gas-phase abstraction from SiH3N(CH3)2 by NH2 to form SiH2N(CH3)2 and NH3
functional: ωB97M-V//ωB97X-D3(BJ)
quantum tunnelling correction factor at 100 °C from the Eckart model for the highest transition state: 1.5
quantum tunnelling correction factor at 200 °C from the Eckart model for the highest transition state: 1.3
quantum tunnelling correction factor at 300 °C from the Eckart model for the highest transition state: 1.2
quantum tunnelling correction factor at 400 °C from the Eckart model for the highest transition state: 1.1

bimolecular oxidative-addition reaction between Co(CH2CHCH2)(CO)2(g) and SiH4(g) producing CoH(CH2CHCH2)(SiH3)(CO)2(g)
functional: ωB97M-V//ωB97X-D3(BJ)
quantum tunnelling correction factor at 100 °C from the Eckart model for the highest transition state: 1
quantum tunnelling correction factor at 200 °C from the Eckart model for the highest transition state: 1
quantum tunnelling correction factor at 300 °C from the Eckart model for the highest transition state: 1
quantum tunnelling correction factor at 400 °C from the Eckart model for the highest transition state: 1

the gas-phase abstraction Zn(CH3)2 + CH3 → Zn(CH2)(CH3) + CH4
functional: ωB97M-V//ωB97X-D3(BJ)
quantum tunnelling correction factor at 100 °C from the Eckart model for the highest transition state: 11
quantum tunnelling correction factor at 200 °C from the Eckart model for the highest transition state: 3.9
quantum tunnelling correction factor at 300 °C from the Eckart model for the highest transition state: 2.4
quantum tunnelling correction factor at 400 °C from the Eckart model for the highest transition state: 1.9

gas-phase protolysis CoCp2 + HI → CoCpI + CpH
functional: ωB97M-V//ωB97X-D3(BJ)
Eckart tunneling factor at the highest transition state (100 °C, quartet path): 1
Eckart tunneling factor at the highest transition state (200 °C, quartet path): 1
Eckart tunneling factor at the highest transition state (300 °C, quartet path): 1
Eckart tunneling factor at the highest transition state (400 °C, quartet path): 1

the gas-phase silylation Nb((CH3)3CN)(N(CH3)2)3 + Si2H6 → Nb((CH3)3CN)(N(CH3)2)2(SiH3) + SiH3N(CH3)2
functional: ωB97M-V//ωB97X-D3(BJ)
quantum tunnelling correction factor at 100 °C from the Eckart model for the highest transition state: 1
quantum tunnelling correction factor at 200 °C from the Eckart model for the highest transition state: 1
quantum tunnelling correction factor at 300 °C from the Eckart model for the highest transition state: 1
quantum tunnelling correction factor at 400 °C from the Eckart model for the highest transition state: 1

the gas-phase oxidative addition MoCp2 + H2 → MoH2Cp2
functional: ωB97M-V//ωB97X-D3(BJ)
Eckart tunneling correction factor at 100 °C for the highest transition state on the triplet path: 1.1
Eckart tunneling correction factor at 200 °C for the highest transition state on the triplet path: 1.1
Eckart tunneling correction factor at 300 °C for the highest transition state on the triplet path: 1
Eckart tunneling correction factor at 400 °C for the highest transition state on the triplet path: 1

gas-phase abstraction WH2Cp2 + H → WHCp2 + H2
functional: ωB97M-V//ωB97X-D3(BJ)
quantum tunnelling correction factor at 100 °C from the Eckart model for the highest transition state: 1
quantum tunnelling correction factor at 200 °C from the Eckart model for the highest transition state: 1
quantum tunnelling correction factor at 300 °C from the Eckart model for the highest transition state: 1
quantum tunnelling correction factor at 400 °C from the Eckart model for the highest transition state: 1

gas-phase reaction WCl5 + cyclo[CH2SiH2CH2SiH2] → W(CH2SiH2CH2SiH2Cl)Cl4, second reactant: a molecular model of a carbosilane ring of two Si; surface modeled: a low-k organosilicate
functional: ωB97M-V//ωB97X-D3(BJ) (ωB97X-V for some structures)
quantum tunnelling correction factor at 100 °C from the Eckart model for the highest transition state: 1
quantum tunnelling correction factor at 200 °C from the Eckart model for the highest transition state: 1
quantum tunnelling correction factor at 300 °C from the Eckart model for the highest transition state: 1
quantum tunnelling correction factor at 400 °C from the Eckart model for the highest transition state: 1

gas-phase reaction Ru(chd)(CO)2 + B(OH)(OSiH3)2 → RuH(OB(OSiH3)2)(chd)(CO)2, second reactant: a molecular model of boron's hydroxyl; surface modeled: silica; chd: 1,3-cyclohexadiene
functional: ωB97M-V//ωB97X-D3(BJ)
quantum tunnelling correction factor at 100 °C from the Eckart model for the highest transition state: 2.8
quantum tunnelling correction factor at 200 °C from the Eckart model for the highest transition state: 1.8
quantum tunnelling correction factor at 300 °C from the Eckart model for the highest transition state: 1.5
quantum tunnelling correction factor at 400 °C from the Eckart model for the highest transition state: 1.3

gas-phase reaction MoO2Br2 + Si(OH)(CH3)(OSiH3)2 → MoO(OSi(CH3)(OSiH3)2)(OH)Br2, second reactant: a molecular model of a silanol beside a methyl; surface modeled: a low-k organosilicate
functional: ωB97M-V//ωB97X-D3(BJ)
quantum tunnelling correction factor at 100 °C from the Eckart model for the highest transition state: 4
quantum tunnelling correction factor at 200 °C from the Eckart model for the highest transition state: 2.2
quantum tunnelling correction factor at 300 °C from the Eckart model for the highest transition state: 1.7
quantum tunnelling correction factor at 400 °C from the Eckart model for the highest transition state: 1.5

the gas-phase protolysis MoH2Cp2 + HCOOH → MoH2(HCOO)Cp + CpH
functional: ωB97M-V//ωB97X-D3(BJ)
Eckart transmission coefficient at 100 °C for the highest-energy transition state of the singlet path: 1
Eckart transmission coefficient at 200 °C for the highest-energy transition state of the singlet path: 1
Eckart transmission coefficient at 300 °C for the highest-energy transition state of the singlet path: 1
Eckart transmission coefficient at 400 °C for the highest-energy transition state of the singlet path: 1

the gas-phase reaction Ru(C2H5)Cp(CO) + Si(OOH)(OSiH3)3 → RuH(OOSi(OSiH3)3)(C2H5)Cp(CO), second reactant: a molecular model of a hydroperoxide; surface modeled: silica
functional: ωB97M-V//ωB97X-D3(BJ)
quantum tunnelling correction factor at 100 °C from the Eckart model for the highest transition state: 2.2
quantum tunnelling correction factor at 200 °C from the Eckart model for the highest transition state: 1.6
quantum tunnelling correction factor at 300 °C from the Eckart model for the highest transition state: 1.4
quantum tunnelling correction factor at 400 °C from the Eckart model for the highest transition state: 1.3

gas-phase addition pathway from MoOF4 + CH3OH to Mo(CH3O)(OH)F4
functional: ωB97M-V//ωB97X-D3(BJ) (ωB97X-V for some structures)
quantum tunnelling correction factor at 100 °C from the Eckart model for the highest transition state: 4.4
quantum tunnelling correction factor at 200 °C from the Eckart model for the highest transition state: 2.3
quantum tunnelling correction factor at 300 °C from the Eckart model for the highest transition state: 1.7
quantum tunnelling correction factor at 400 °C from the Eckart model for the highest transition state: 1.5

the gas-phase ligand exchange TaCl5 + SiH2Cl2 → TaHCl4 + SiHCl3
functional: ωB97M-V//ωB97X-D3(BJ)
quantum tunnelling correction factor at 100 °C from the Eckart model for the highest transition state: 1
quantum tunnelling correction factor at 200 °C from the Eckart model for the highest transition state: 1
quantum tunnelling correction factor at 300 °C from the Eckart model for the highest transition state: 1
quantum tunnelling correction factor at 400 °C from the Eckart model for the highest transition state: 1

gas-phase ligand-exchange reaction TaCl5 + SiH2I2 → TaCl4I + SiH2ClI
functional: ωB97M-V//ωB97X-D3(BJ)
quantum tunnelling correction factor at 100 °C from the Eckart model for the highest transition state: 1
quantum tunnelling correction factor at 200 °C from the Eckart model for the highest transition state: 1
quantum tunnelling correction factor at 300 °C from the Eckart model for the highest transition state: 1
quantum tunnelling correction factor at 400 °C from the Eckart model for the highest transition state: 1

gas-phase abstraction Nb((CH3)3CN)(N(CH3)2)3 + H → Nb((CH3)3CN)(CH3NCH2)(N(CH3)2)2 + H2
functional: ωB97M-V//ωB97X-D3(BJ)
quantum tunnelling correction factor at 100 °C from the Eckart model for the highest transition state: 2.1
quantum tunnelling correction factor at 200 °C from the Eckart model for the highest transition state: 1.6
quantum tunnelling correction factor at 300 °C from the Eckart model for the highest transition state: 1.4
quantum tunnelling correction factor at 400 °C from the Eckart model for the highest transition state: 1.3